Computed values

Q: What does SCAN+rVV10 give for ZnCd2PbSe4 (Cm)?
A: The electron effective mass is 0.19 m_e.

Q: What does HSE06 hybrid DFT give for ZnSb2O6 (C2/m) (at 10 GPa)?
A: The electron effective mass is 0.28 m_e.

Q: What does vdW-DF-cx give for Na6AsPS8 (Pm) ([001] axis strained uniaxially by -1%) (remark: doubtful)?
A: The electron effective mass is 1.98 m_e.

Task: estimate the r2SCAN+D3(BJ) result for face-centered cubic Ar ((111) in-plane biaxial strain of +1.6%).
Answer: electron effective mass 0.57 m_e
As measured, unstrained Ar (solid, Fm-3m) has an electron mass of 0.5 m_e (from Wannier series of Xe impurity, impurity exciton spectra).

Q: What does r2SCAN+D3(BJ) give for C20H24N4O10 (P-1) (remark: doubtful: the cell isn't fully relaxed)?
A: The electron effective mass is 4.98 m_e.

Q: What does TASK give for ZnHg3Pb2S6 (P3m1)?
A: The electron effective mass is 0.27 m_e.

Q: What does r2SCAN meta-GGA give for rosiaite-type PbSb2O6 ([1-100] axis strained uniaxially by +1.5%)?
A: The electron effective mass is 0.42 m_e.

Task: estimate the mBEEF result for RbKCdO2 (I4mm) (+1.5% biaxial strain in the (001) plane).
Answer: electron effective mass 0.73 m_e

Q: What does HSE06 hybrid DFT give for Sc2S2Se (Immm) (+1.5% [001]/[100] shear strain)?
A: The electron effective mass is 0.45 m_e.

Q: What does MS-B86bl give for Ag3AsS4 (Pmn21) (+6.75% shear strain between [100] and [010])?
A: The electron effective mass is 0.16 m_e.

Task: estimate the DFT-LDA result for Y2Se3 (P-3m1) (+0.75% [1-100]/[0001] shear strain) (remark: doubtful).
Answer: electron effective mass 0.38 m_e

Task: estimate the DFT-LDA result for PO2 (Im-3) (remark: doubtful).
Answer: electron effective mass 6.51 m_e

Q: What does GGA-PBEsol give for YBiO4 (I41/amd) (on the lattice of YVO4)?
A: The electron effective mass is 0.21 m_e.

Q: What does DFT-LDA give for C6H10F6N2Si (P2/c)?
A: The electron effective mass is 2.20 m_e.

Task: estimate the GGA-PBEsol result for Bi2UO6 (P-3m1).
Answer: electron effective mass 4.15 m_e

Q: What does r2SCAN+rVV10 give for C20H16Br2 (P-1) (remark: doubtful: the cell isn't fully relaxed)?
A: The electron effective mass is 1.55 m_e.

Task: estimate the GGA-PBEsol result for HfZnCu2S4 (P-42m).
Answer: electron effective mass 0.53 m_e

Q: What does AK13 give for Al2Mg3S6 (R3)?
A: The electron effective mass is 1.52 m_e.

Task: estimate the GGA-PBEsol result for Zn4Cd2MgTe7 (R3m) ((0001) in-plane biaxial strain of -0.75%).
Answer: electron effective mass 0.08 m_e

Q: What does TASK give for AlSiGe2C3N (Pm)?
A: The electron effective mass is 0.35 m_e.

Task: estimate the HSE06+D3(BJ) result for Ge2H7N3O2 (P-1).
Answer: electron effective mass 1.40 m_e

Q: What does LAK give for YAP (AlYO3) ((100) in-plane biaxial strain of +3%)?
A: The electron effective mass is 1.80 m_e.

Task: estimate the GGA-PBEsol result for K4Au2PBi (Amm2) ([100] axis strained uniaxially by +1%).
Answer: electron effective mass 0.34 m_e

Task: estimate the r2SCAN meta-GGA result for H4Hg2N2BrCl (Pmm2) (ε_biax = +2.4% in the (001) plane, all other strains zero).
Answer: electron effective mass 0.49 m_e

Q: What does r2SCAN meta-GGA give for MgRbCsI4 (Cmcm)?
A: The electron effective mass is 0.48 m_e.

Task: estimate the GGA-PBEsol result for ReSrF6 (R-3m) (keeping the BaReF6 lattice) (remark: doubtful).
Answer: electron effective mass 5.12 m_e

Q: What does SCAN+rVV10 give for CsCl-type CaO?
A: The electron effective mass is 0.61 m_e.
Measurements on CaO (phase not stated) find an electron mass of 0.68 m_e (700 to 800 K, polaron, Hall mobility).

Q: What does r2SCAN meta-GGA give for BiS2 (C2/m) (at 2 GPa)?
A: The electron effective mass is 0.40 m_e.

Task: estimate the GGA-PBEsol result for YNa2SbTe4 (P2/m) (remark: doubtful).
Answer: electron effective mass 0.18 m_e

Task: estimate the HSE06 hybrid DFT result for InSbF6 (C2/m) ([100] axis strained uniaxially by +3%).
Answer: electron effective mass 0.49 m_e

Q: What does r2SCAN+rVV10 give for C7H10O5 (P1) (remark: doubtful)?
A: The electron effective mass is 4.79 m_e.

Task: estimate the GGA-PBEsol result for PbGeSi4N8 (I-4) (+3% [100]/[001] shear strain).
Answer: electron effective mass 0.40 m_e